DFT results

otherwise H-saturated Si(001)(2×1) containing SB steps without rebonding, reaction SiHCl3(g) → SiHCl2* + Cl* (dissociative adsorption) at two neighbouring atoms of a step's edge (bare Si and bare Si), 4.73 nm² simulation cell by r²SCAN+rVV10 => Si-Si bond length of the newly formed bond in the product 2.35 Å, length of the newly formed Cl-Si bond in the product 2.09 Å
a free-standing (100) film of 5 cation layers cut from body-centred tetragonal (P42/mnm) AlN, indexed on a 5.3 × 5.3 × 3.1 Å cell, bare by r²SCAN+rVV10 (remark: not checked against measurements) => surface stress f_xx (x along the 3.10 Å cell edge, tensile > 0) -2.58 N/m, tension-positive surface stress at right angles to the cell's 3.10 Å side -2.95 N/m, magnitude of the surface shear stress along the 3.10 Å cell edge 0.00 N/m
bare C54-TiSi2(001), surface Ti atom (bonded to 5 Si, and to Cl of the adsorbate; 0.1 Å above the adsorbate-free surface's top heavy atom) beside reacted HCl (split into Cl (on Ti) and H (on Si and Ti)), coverage 0.64 per nm² by r²SCAN ΔSCF on r²SCAN+rVV10 geometries (remark: its lab check passed, but had no case like this; the thin slab distorts; the surface is metastable, as it has a lower form; includes a rearrangement of the slab; its calibration, in a metal, may not carry over; other products may be lower) => binding energy E_b of the titanium 2p3/2 level with respect to the Fermi energy after calibration to one experimental line 454.21 eV
amorphous InGaZnO_x (In/Ga/Zn molar ratio 4/1/1), O atom (bonded to 3 In and 1 Ga; 2.99 Å from the defect) at an O vacancy holding one H (charge +1; as H on metal; the missing O was bonded to 3 In and 1 Ga; nearest metals In at 2.2 Å, In at 2.3 Å, Zn at 2.8 Å, In at 2.8 Å and Ga at 3.3 Å) by LAK on r²SCAN geometries (remark: such values missed their lab check; a learned potential made the glass) => ¹⁷O quadrupole coupling constant (C_Q) -2.08 MHz
a C vacancy near the interface of SiO2 on 4H-SiC(1-100), 5.6 Å into the 4H-SiC from interface 1, at a site bonded to 4 Si by hybrid DFT (HSE06) (remark: one site in one model; a metastable level; this method missed its lab check) => (0/-1) charge transition level above the VBM of 4H-SiC 2.66 eV, E_CBM − ε(0/-1) in 4H-SiC 0.48 eV, ε(0/-1) − E_VBM, a-SiO2 4.81 eV, thermodynamic transition level (0/-1), energy below the conduction band minimum of amorphous SiO2 2.66 eV
gas-phase reaction HfCl3(NiPr2) → HfCl3 + NiPr2 by r²SCAN-D4//PBE0-D3(BJ) (remark: not checked against measurements) => bond dissociation energy at 298 K (as an enthalpy) 385.0 kJ/mol
gaseous ZrMeCl, name: chloro(methyl)zirconium by PBE0-D3(BJ)//ωB97X-D3(BJ) (remark: the singlet is spin-contaminated, so the true gap may differ much; a ground state's spin is unsure) => S–T gap E_singlet − E_triplet (without ZPVE) 0.13 eV
interstitial hydrogen near the interface between amorphous HfO2 and the underlying amorphous In2O3, 1.7 Å deep in the amorphous In2O3 measured from interface #2, number of bonds: 1 to O for charge +1 e, 2 to In for charge -1 e by hybrid DFT (HSE06) (remark: one site in one model) => total spin moment in charge state -1 0.00 μ_B, closest-neighbor bond length of the H atom, to In, charge state -1 1.743 Å, intrinsic atomic orbital (IAO) partial charge of H in charge state -1 -0.17 e
bare Mo(110) vs. amorphous Si3N4 (4.3 nm⁻² NH2, 4.3 nm⁻² NH), initial uptake of tricarbonyl(cycloheptatriene)molybdenum after the inhibitor bis(dimethylamino)dimethylsilane (100 Pa; a layer with a one-molecule gap in each cell wherever it stays), precursor partial pressure 10 Pa by transition-state theory on r²SCAN+rVV10 (no better than guessing on published processes) (remark: this method missed its lab check on sticking probabilities; first steps on ideal surfaces, not a film's selectivity; one patch of a glass that a learned potential made; the slab has a lower form; this approach missed its lab check on selectivity; uptake on Mo(110) may be too high) => log10 of the Mo(110)/Si3N4 uptake rate ratio at 150 °C 13.5, log10 of the Mo(110)/Si3N4 uptake rate ratio at 250 °C 12.0, log10 of the Mo(110)/Si3N4 uptake rate ratio at 350 °C 11.0
wurtzite Al0.75Sc0.25N with Hf on 6.25% of the cation sites and compensating vacancies on 2.08% of the cation sites, (0001) film at -3% biaxial strain, one quasi-random Al32Sc12Hf3N48 cell by DFT (r2SCAN) (remark: not checked against measurements) => static dielectric tensor component ε_11 = ε_22 at constant strain (3 ∥ c) 9.28, ε_zz (static, z ∥ c) at constant strain 13.07
ZnInGaO4 in R3m, point defect Ta_i by DFT (r2SCAN) (remark: the guest may have taken a host atom's site; this charge state isn't settled) => tantalum Bader net charge at a total defect charge of +5 3.05 e
Na adatom defect in free-standing monolayer WSe2 (2H phase) by hybrid DFT (HSE06) (remark: depends on the cell's size; not checked against measurements) => binding energy of the free neutral atom to the sheet (positive if bound) 0.54 eV
gas-phase reaction AlH2(iPr-amd) → AlH2(CH3CH(CH3)NC(CH3)NCHCH3) + CH3, iPr-amd: N,N'-diisopropylacetamidinate by a collision-limit estimate on ωB97M(2)//PBE0-D3(BJ) with Lindemann falloff (remark: not checked against measurements; a structure keeps a stray imaginary mode) => log k upper limit (base 10, k in s⁻¹) at 300 °C and 100 Pa N2 -10.8
the 180° domain wall on (10-10) in wurtzite CdSe, the zigzag inversion boundary IDB*, at +3% biaxial strain across the polar axis by r²SCAN+rVV10 (remark: not checked against measurements; small changes of the gap are unreliable) => theoretical E_g (of a single domain, on the supercell's k-mesh) 0.96 eV, theoretical E_g (with the walls, on the supercell's k-mesh) 0.96 eV, valence-band offset relative to a single domain 0.02 eV, conduction band minimum relative to that of a single domain 0.02 eV
the gas-phase ion-pair formation e⁻ + Ir(MeCp)(C4H6) → Ir(C4H6)⁺ + MeCp⁻ + e⁻, ligand: butadiene by PBE0-D3(BJ)//ωB97X-D3(BJ) (remark: not checked against measurements) => E_th (thermochemical, 0 K) 10.14 eV
self-trapped holes (a peroxide at charge +2) in amorphous In-Ga-Zn oxide (In:Ga:Zn = 2:1:1), charge +2, as a peroxide ion, with O bonded to In at 2.21 Å, In at 2.24 Å, In at 2.46 Å, and O bonded to Ga at 2.02 Å, Zn at 2.04 Å, Zn at 2.48 Å by DFT (r2SCAN) (remark: a learned potential made the glass; the holes would rather be in the valence band) => bond distance R_O–O 1.496 Å, highest defect-mode frequency in the harmonic, fixed-host approximation 823 1/cm, mean Bader charge on those oxygen atoms -0.71 e
amorphous indium-gallium oxide (1:5 In:Ga), O atom (bonded to 1 In and 3 Ga at 1.93 to 2.11 Å), pristine, quenched model 2 by DFT (r2SCAN) (remark: such values missed their lab check; a learned potential made the glass) => ¹⁷O quadrupole coupling constant (C_Q) 1.59 MHz, η (EFG) 0.65
bcc W(110) / L12 Al3Sc(111) junction, from bottom to top, 12:3 cell coincidence, strain no more than 2.6%, close-packed rows aligned by RPBE (remark: the same calculation in r2SCAN missed its lab check; an idealized interface) => W_ad (Al3Sc on W) 3.47 J m-2
near-interfacial V_O in an amorphous Al2O3/In3GaZn2O8 bilayer, both layers amorphous, 6.7 Å into the amorphous In3GaZn2O8 from interface 2, total charge +1, reaction: H in the O vacancy → the vacancy + H on a nearby anion by HSE06 + transition-state theory with a kT/h prefactor (remark: one path at one site in one model; the products have a lower arrangement; not checked against measurements) => base-10 logarithm of the reverse rate constant (s⁻¹) including zero-point energy at 125 °C 10.5, base-10 logarithm of the reverse rate constant (s⁻¹) including zero-point energy at 400 °C 11.7
free-standing α-Al2O3(01-12) slab (corundum, R-3c) with 8 cation layers, indexed in a 4.8 × 4.8 × 13.0 Å basis, double-sided HF adsorption, 2 per side per 24 Å² cell by r²SCAN+rVV10 (remark: the same calculation in HSE06 missed its lab check; sensitive to the arrangement of H; the k-mesh can miss a band edge) => mean bulk-based ionization potential (IP) of the top and bottom surfaces 9.85 eV
amorphous SiO2 with 4.1 OH per nm², reaction O-H* + GeCl4 → O-GeCl3* + HCl, 1.45 nm² cell by ωB97M-V//r²SCAN+rVV10 (remark: not checked against measurements; one patch of a glass that a learned potential made; the slab has a lower form) => reaction energy before product desorption, relative to the separated reactants -0.22 eV, overall reaction energy, separated reactants to separated products 0.09 eV, energy of desorption of the volatile product 0.32 eV
the reaction cyclo[C(CH2CH3)CH2CHCHCHCH]* → PhEt* + H* on Ru(0001), PhEt: ethylbenzene by RPBE//rev-vdW-DF2 (remark: not checked against measurements) => reaction energy E_rxn, non-interacting separate adsorbates -0.73 eV
adlayer of Cp on Si-terminated tetragonal MoSi2(112), periodic surface cell of 1.24 square nanometres by rev-vdW-DF2 => work function at a coverage of 0.8 per nm² 4.24 eV, mean Bader partial charge summed over each adsorbate, at 0.8 adsorbates per square nanometer -1.60 e, work function at a coverage of 1.6 per nm² 4.36 eV, mean Bader partial charge summed over each adsorbate, at 1.6 adsorbates per square nanometer -1.11 e, work function at a coverage of 2.4 per nm² 4.42 eV, mean Bader partial charge summed over each adsorbate, at 2.4 adsorbates per square nanometer -0.94 e
gas-phase dissociative ionization e⁻ + SnMeF2 → SnF2 + CH3⁺ + 2 e⁻ by PBE0-D3(BJ)//ωB97X-D3(BJ) (remark: not checked against measurements) => E_th (thermochemical, 0 K) 10.80 eV